{"compound": "4H-SiC", "space_group": "P6_3mc, #186", "system": "Ti–F complex (TiSi–FC), 4H polytype, charge 0, spin 1/2, on the hexagonal site of Si and the quasi-cubic site of C, about Cs symmetry, nucleus: Si with 3 C at 1.86 to 1.93 Å, 2.88 Å from the atom with the most spin, mean of 2 alike", "method": "r2SCAN on HSE06 geometries", "remark": "the isotropic part lacks core polarization", "²⁹Si isotropic hyperfine coupling constant [MHz]": -94.1, "anisotropic part b of the silicon-29 hyperfine interaction (where A∥ = a + 2b) [MHz]": -14.0}
{"compound": "germanium diffusion along the Σ11 (113)[1-10] symmetric tilt grain boundary in face-centered cubic copper", "method": "r²SCAN", "remark": "this method missed its lab check", "Q ∥ [1-10] (incl. any defect formation) [eV]": 1.24, "Q ∥ [33-2] (incl. any defect formation) [eV]": 1.68, "activation energy in the easiest direction minus the bulk value [eV]": -0.51, "Q_gb,min − Q_bulk + E_seg [eV]": -0.66}